Computed values

With r²SCAN+rVV10, we obtain for the band of the antisymmetric N-C stretch of CH3 bonded to N (mixed with the rock of CH3 bonded to N; one mode per cell) at the reacting site after the step SiMe3(NMe2) → SiMe3* + NMe2* on clean (0001) facet of hexagonal La2O3 (1.2 nm² surface cell) (remark: the product may have lower forms) a mean length of the stretching bonds of 1.451 Å, a Cartesian force constant between the bond's two atoms (along the bond) of 18.7 eV/Å² and a share of the named motion in the band of 60 %.
Calculations on GaP (F-43m) with Sn on 1.56% of the Ga sites (3.9×10²⁰ cm⁻³) (periodic array of neutral dopants, at the undoped r2SCAN lattice, no spin-orbit coupling) with LAK on r²SCAN geometries (remark: the same calculation in HSE06 missed its lab check) yield a theoretical change in the band gap (undoped host with as many electrons in jellium) of 0.001 eV.
With ωB97M-V with measured sublimation enthalpies and rev-vdW-DF2's formation energy of the solid, we obtain for the net deposition reaction MoCl5 (g) + 13⁄3 SiH3Cl (g) -> MoSi2 (s) + 7⁄3 SiCl4 (g) + 13⁄2 H2 (g) (remark: this method missed its lab check) a reaction enthalpy at 298 K of -7.03 eV.
Calculations on Ga on Ti's site next to interstitial H in rutile TiO2 [P42/mnm] (charge -1, spin 1/2, about C1 symmetry, nucleus: O with 3 Ti at 1.87 to 2.04 Å, 2.04 Å from the atom with the most spin) with PBEsol on HSE06 geometries (remark: the sign means little, as η is near 1) yield a quadrupole coupling eQVzz/h of ¹⁷O of 0.95 MHz.